Computed values

Task: estimate the HSE06+D3(BJ) result for gallium(I) bromide (C2/m) (on the lattice of GaCl).
Answer: calculated bandgap 0.96 eV

Task: estimate the PET-OMat-S+D3(BJ) (machine-learned potential) result for alpha-Bi2SeO5 (Aem2) (+1.6% biaxial strain in the (100) plane, other dimensions held).
Answer: lowest zone-center optical phonon frequency (negative if imaginary) -36.95 1/cm

Task: estimate the HSE result for ε-titanium monoxide (+4.5% biaxial strain in the (0001) plane, other dimensions held).
Answer: lowest zone-center optical phonon frequency (negative if imaginary) 243.6 1/cm

Q: What does r²SCAN give for Ni3Ag2CuO6 (C2/m) (remark: doubtful)?
A: The elastic Debye temperature θD is 311.2 K.

Q: What does SevenNet-0 (machine-learned potential) give for Ag2SrO2 (P-3m1)?
A: The B0 is 86 GPa.

Q: What does r²SCAN give for SnAg2MgS4 (I-42m)?
A: The enthalpy of formation is -0.67 eV/atom.

Q: What does HSE06+D3(BJ) give for SbN9 (R-3) (at 8 GPa)?
A: The lowest zone-center optical phonon frequency (negative if imaginary) is 82.70 1/cm.

Task: estimate the r²SCAN result for Zn2PbCs2O4 (C2/m).
Answer: electron effective mass m* 0.92 mₑ

Q: What does r²SCAN give for LaCN2I (P2_1/m)?
A: The calculated density is 5.412 g/cm^3, the mean nearest-neighbor separation is 1.914 Å, the lattice parameter along the a axis is 5.505 Å, the lattice parameter b is 4.180 Å, the c is 8.256 Å and the β angle of the conventional unit cell is 98.88 °.

Q: What does r²SCAN give for zinc selenide (+2.25% shear strain between [110] and [001])?
A: The strain energy per atom is 1.485 meV/atom and the shear stress τ is 0.928 GPa.

Q: What does DFT-LDA give for Sc2H2ClBr3 (P3m1)?
A: The B0 is 41 GPa.

Task: estimate the GGA-PBEsol result for InSrNaF6 (P312).
Answer: lowest zone-center optical phonon frequency (negative if imaginary) 72.32 1/cm, average high-frequency dielectric constant 2.121, directionally averaged long-wavelength refractive index 1.456 and birefringence Δn (ne − no) -0.009